Task: estimate the r2SCAN+rVV10 with HSE06 band edges result for bromine replacing selenium (Br_Se) in Se2Si (I-42d) (in the growth that favours it most).
Answer: formation energy E_f of the defect with charge +1 for a Fermi level at the top of the valence band -0.30 eV, formation energy E_f of the defect with charge 0 for a Fermi level at the top of the valence band 1.65 eV and formation energy E_f of the defect with charge -1 for a Fermi level at the top of the valence band 3.81 eV